First-principles data

PBEsol run on WMo4 (#166) finished: lowest zone-centre optic mode frequency (negative when imaginary) = 176.9 cm-1
PBEsol run on La2Ag4ZnIn3 (#38), strained +2.25% in shear between [100] and [010] finished: lowest zone-centre optic mode frequency (negative when imaginary) = 16.96 cm-1
PBEsol run on InGaAlN3 (#186) finished: lowest zone-centre optic mode frequency (negative when imaginary) = 54.66 cm-1
rVV10 run on LaH2I (P-3m1), +3.6% shear strain between [11-20] and [0001] finished: lowest zone-centre optic mode frequency (negative when imaginary) = 31.89 cm-1